Computed values

wurtzite CdSe (P63mc) with Al on 2.78% of the Cd sites (4.9×10²⁰ cm⁻³), periodic array of neutral dopants, at the undoped r2SCAN+rVV10 lattice, site symmetry 3m
functional: r2SCAN
remark: not checked against measurements
average distance from Al to its nearest neighbors: 2.428 Å
min. NN distance of Al: 2.426 Å
length of the longest bond between aluminum and its nearest neighbours: 2.428 Å
Al off-center displacement: 0.00 Å
mean NN distance d$_{NN}$ of the replaced atom (undoped host): 2.642 Å